Compound, System, Theory, Remark, Result
"slab model of the orthorhombic Pca21 ZrO2 (010) surface (free-standing, 6 cation layers)", "c as the polar axis, uptake of 2 HCl per surface in a 27 Å² cell", r2SCAN+rVV10, not checked against measurements; sensitive to the arrangement of H, "magnitude of the vacuum potential step across the slab 0.00 eV; ionisation potential shift relative to the clean slab (measured from the bulk valence band maximum, averaged over the two faces) 1.08 eV"
unsupported 5-cation-layer HfO2 (-111) slab cleaved from the monoclinic P21/c phase, NH3 coverage of 3 per 44 Å² on each side, PBEsol on r2SCAN+rVV10 geometries, not checked against measurements; sensitive to the arrangement of H, magnitude of the vacuum potential step across the slab 0.01 eV
free-standing (110) slab of tetragonal (P42/nmc) Hf0.5Zr0.5O2 with 6 cation layers, "Miller indices referred to a 3.6 × 3.6 × 5.2 Å cell, alternating Hf and Zr planes, 3 H2O adsorbed per 26 Å² cell on each surface", r2SCAN on r2SCAN+rVV10 geometries, not checked against measurements; some molecules are loosely bound and turn easily; sensitive to the arrangement of H, magnitude of the vacuum potential step across the slab 0.32 eV